| crystal | symmetry | method | result |
|---|---|---|---|
| GeH4 (germane) | P212121, no. 19 | r²SCAN+rVV10 | m*_DOS (electrons) 0.51 m_0; effective density of states for electrons at T = 300 K 9.2e+18 per cm³; energy difference between the first and second conduction bands 0.69 eV; effective mass of a hole (m*h) 3.6 m_0; hole DOS mass mdh 8.6 m_0; valence-band effective DOS at 300 K 6.3e+20 per cm³ |
| K2NaSbCl6 | P21/c, no. 14 | r²SCAN+rVV10 | m*_DOS (electrons) 1.3 m_0; effective density of states for electrons at T = 300 K 3.7e+19 per cm³; energy difference between the first and second conduction bands 0.02 eV; effective mass of a hole (m*h) 9.9 m_0; hole DOS mass mdh 14 m_0; valence-band effective DOS at 300 K 1.3e+21 per cm³ |
| scheelite-type BaWO4 | I41/a | r²SCAN | m*_DOS (electrons) 4.5 m_0; effective density of states for electrons at T = 300 K 2.4e+20 per cm³; energy difference between the first and second conduction bands 0.00 eV; effective mass of a hole (m*h) 4.5 m_0; hole DOS mass mdh 9.3 m_0; valence-band effective DOS at 300 K 7.1e+20 per cm³ |
| C15H11NO2 | P21, no. 4 | r²SCAN+rVV10 | m*_DOS (electrons) 3.5 m_0; effective density of states for electrons at T = 300 K 1.7e+20 per cm³; energy difference between the first and second conduction bands 0.09 eV; effective mass of a hole (m*h) 20 m_0; hole DOS mass mdh 15 m_0; valence-band effective DOS at 300 K 1.4e+21 per cm³ |
| TlAsO4 (thallium(III) arsenate) | Cmcm, no. 63 | r²SCAN | m*_DOS (electrons) 0.28 m_0; effective density of states for electrons at T = 300 K 3.8e+18 per cm³; energy difference between the first and second conduction bands 3.35 eV; effective mass of a hole (m*h) 2.1 m_0; hole DOS mass mdh 2.3 m_0; valence-band effective DOS at 300 K 8.7e+19 per cm³ |
| K2Cu2HfSe4 | C2/m, no. 12 | r²SCAN | m*_DOS (electrons) 0.72 m_0; effective density of states for electrons at T = 300 K 1.5e+19 per cm³; energy difference between the first and second conduction bands 1.36 eV; effective mass of a hole (m*h) 0.66 m_0; hole DOS mass mdh 1.5 m_0; valence-band effective DOS at 300 K 4.8e+19 per cm³ |
| Tl2Ge2O7 | Fd-3m | r²SCAN | m*_DOS (electrons) 0.13 m_0; effective density of states for electrons at T = 300 K 1.2e+18 per cm³; energy difference between the first and second conduction bands 3.04 eV; effective mass of a hole (m*h) 7.1 m_0; hole DOS mass mdh 16 m_0; valence-band effective DOS at 300 K 1.7e+21 per cm³ |
| CeYPdSe3 | Cmcm | r²SCAN | m*_DOS (electrons) 3.0 m_0; effective density of states for electrons at T = 300 K 1.3e+20 per cm³; energy of the next same-spin conduction band above the lowest conduction band 0.08 eV; effective mass of a hole (m*h) 0.69 m_0; hole DOS mass mdh 0.82 m_0; valence-band effective DOS at 300 K 1.9e+19 per cm³ |